Calculated properties

## bare anatase TiO2(101), F atom (bonded to Cl) of intact adsorbed ClF3, coverage 0.86 per nm²
r2SCAN ΔSCF on r2SCAN+rVV10 geometries results
remark: not checked against measurements; at best metastable, as a reacted form is lower; less sure, as electrons probably drifted into a level that the hole pulls down
F 1s core-level shift relative to F bonded to Cl in gas-phase ClF3 (heavy-atom neighbor at 1.61 Å): -4.03 eV
final-state (screening) part of the F 1s shift (relative to F bonded to Cl in gaseous ClF3, 1.61 Å from its heavy neighbour): -2.69 eV

## reaction Cu(hfac)2* → Cu(hfac)* + hfac* on Al-terminated θ-CuAl2(001) precovered with 21.9 Cu per nm², 1.83 nm² cell, hfac: hexafluoroacetylacetonate
harmonic transition-state theory on rev-vdW-DF2 results
remark: this method missed its lab check on clean surfaces' barriers; the surface itself rearranges; counts from the reactant's rearranged layer; the layer is metastable; only an estimate, as no saddle converged; may be too fast, as any rise to the separated fragments isn't counted
log10 of the fraction of gas-phase collisions with the surface that lead to reaction at 300 °C: 0.0

## low-cristobalite SiO2(101) (single-silanol coverage: 4.9 nm⁻²), band of the rock of CH2 bonded to two C (the lower in wavenumber of 2 such; one mode per cell) at the reacting site after the step Ru(chd)(CO)3 → Ru(chd)(CO)2* + CO (chd = 1,3-cyclohexadiene), 1.6 nm² surface cell
DFT (PBEsol) results
remark: such values missed their lab check in r2SCAN+rVV10; the product may have lower forms
band position (harmonic approximation): 778 1/cm

## reaction Ru(dmpd)2(g) + 11 O2(g) → Ru(s) + 8 CO2(g) + 6 CO(g) + 11 H2(g), dmpd: 2,4-dimethylpentadienyl
ωB97M-V with measured sublimation enthalpies results
remark: this method missed its lab check
ΔH_rxn(298 K): -40.02 eV

## reaction Ni(CH2CHCH2)(Cp)* → Ni(CH2CHCH)(Cp)* + H* on Si-terminated NiSi2(111) precovered with 5.2 I per nm², supercell area of 1.15 nm²
harmonic transition-state theory on r2SCAN+rVV10//rev-vdW-DF2 results
remark: the same calculation in rev-vdW-DF2 missed its lab check on clean surfaces' barriers; the barrier may be too high, as the path starts above the reactants' lowest state; the barrier may be too low, as DFT didn't follow the whole path; may be too fast, as any rise to the separated fragments isn't counted
log10(kf/s⁻¹) at 200 °C: 5.8
log10(kf/s⁻¹) at 300 °C: 7.0
log10(kf/s⁻¹) at 400 °C: 7.8

## cubic Pd (space group #225), bound vacancy–bromine pair
r2SCAN meta-GGA results
remark: not checked against measurements; run without spin, though r2SCAN would give the crystal moments; the small cell strains the interstitial, raising its energy
log10 of the vacancy concentration per host atom required to trap 50% of the Br at 100 °C: -55.4
log10 of the vacancy concentration per host atom required to trap 50% of the Br at 400 °C: -31.5
log10 of the vacancy concentration per host atom required to trap 50% of the Br at 800 °C: -20.5

## rutile SnO2 (space group P42/mnm), Mn on Sn's site, charge -1, spin 2, about C2h symmetry, nucleus: O with 2 Sn at 2.04 Å and 1 Mn at 2.05 Å, 2.05 Å from the atom with the most spin, mean of 2 alike
HSE06 hybrid DFT results
isotropic ¹⁷O HFCC: -7.21 MHz
¹⁷O anisotropic hfi parameter (A∥ − a)/2: 0.41 MHz
¹⁷O quadrupolar coupling constant CQ: 6.53 MHz
EFG asymmetry parameter η: 0.21
∫(ρ↑ − ρ↓) dV over the atom's Voronoi cell: 0.021 electrons
s-orbital spin population in the atom's PAW sphere: 0.003 electrons

## bare GaN(10-10), surface Ga atom (bonded to 3 N, and to O of the adsorbate; level with the adsorbate-free surface's top heavy atom) beside intact adsorbed O2, coverage 1.01 per nm²
HSE06 ΔSCF on r2SCAN+rVV10 geometries results
remark: its lab check passed, but had no case like this
Ga 2p3/2 binding energy shift relative to the substrate peak: 0.54 eV